formula & system & method & remark & base-10 logarithm of the unimolecular rate constant from the adsorbed state in s⁻¹ at 250 °C \\
\hline
a-WO3 surface (4.1 OH nm⁻²) representing the native oxide of tungsten & reaction H2 → H* + H*, 1.46 nm² cell, gas at 10 Pa & transition-state theory on rev-vdW-DF2//r²SCAN+rVV10 & r2SCAN+rVV10 missed its lab check on barriers; one patch of a glass that a learned potential made; with estimated vibrations & -4.2 \\